Computed values

PBEsol run on Co3RuGe2Si2 [#8], -2% biaxial strain in the (001) plane finished: volume = 12.5 Å³ per atom
PBEsol run on Al2ScInO6 [#44] finished: volume = 9.7 Å³ per atom